DFT results

1. Sc$_{2}$GaF$_{9}$ (space group #164): DFT-r2SCAN effective mass of electrons 6.50 m_0
2. Pb$_{4}$MnSb$_{3}$O$_{13}$ (space group #8): r²SCAN+U effective mass of electrons 0.32 m_0
3. Ca2SF2 (space group P-3m1): DFT-r2SCAN effective mass of electrons 0.72 m_0
4. CsScSe$_{2}$ (space group #166): r²SCAN+rVV10 effective mass of electrons 0.57 m_0
5. Rb2PdBr4Cl2 (space group I4/mmm): r²SCAN+rVV10 effective mass of electrons 0.52 m_0
6. Na5Tm4Si4O16F (space group I-4): DFT-r2SCAN effective mass of electrons 0.50 m_0
7. BaGe$_{2}$ (barium digermanide) (space group #212): DFT-r2SCAN effective mass of electrons 0.58 m_0
8. K$_{6}$Br$_{3}$Cl$_{2}$F (space group #12): r²SCAN+rVV10 effective mass of electrons 0.44 m_0
9. Ca$_{4}$Mg$_{3}$FeSi$_{8}$O$_{24}$ (space group #1): r²SCAN+U effective mass of electrons 14.00 m_0
10. K$_{3}$TiS$_{3}$ (space group #12): r²SCAN+rVV10 effective mass of electrons 1.50 m_0
11. Tl$_{3}$Br$_{2}$Cl (space group #71): r²SCAN+rVV10 effective mass of electrons 0.34 m_0
12. CaMg$_{3}$GeN$_{4}$ (space group #8): DFT-r2SCAN effective mass of electrons 0.27 m_0
13. Zn4O3S (space group I-42m): DFT-r2SCAN effective mass of electrons 0.19 m_0
14. K$_{3}$Tb$_{3}$HfS$_{8}$ (space group #166): r²SCAN+rVV10 effective mass of electrons 0.63 m_0
15. CrPuO$_{6}$ (space group #5): r²SCAN+rVV10 effective mass of electrons 15.00 m_0
16. CdAu$_{2}$F$_{12}$ (space group #15): DFT-r2SCAN effective mass of electrons 7.50 m_0
17. GdTmAg$_{2}$Te$_{4}$ (space group #35): r²SCAN+rVV10 effective mass of electrons 0.69 m_0
18. TiO2(B) (space group C2/m): DFT-r2SCAN effective mass of electrons 2.30 m_0 [observed: TiO2 (anatase, I41/amd): electron mass = 1 m_e (smallest effective mass, slightly oxygen-deficient)]
19. K$_{3}$Ni$_{2}$Cl$_{7}$ (space group #139): r²SCAN+U effective mass of electrons 2.10 m_0
20. C14H10CdN6O6 (space group C2/c): r²SCAN+rVV10 effective mass of electrons 16.00 m_0
21. KNa$_{2}$MnCl$_{6}$ (space group #1): r²SCAN+U+rVV10 effective mass of electrons 16.00 m_0
22. Cs$_{3}$SmEr$_{2}$Se$_{6}$ (space group #12): r²SCAN+rVV10 effective mass of electrons 0.46 m_0
23. TlUOsO$_{6}$ (space group #74): DFT-r2SCAN effective mass of electrons 4.00 m_0
24. Na$_{2}$MgCl$_{4}$ (space group #55): DFT-r2SCAN effective mass of electrons 0.41 m_0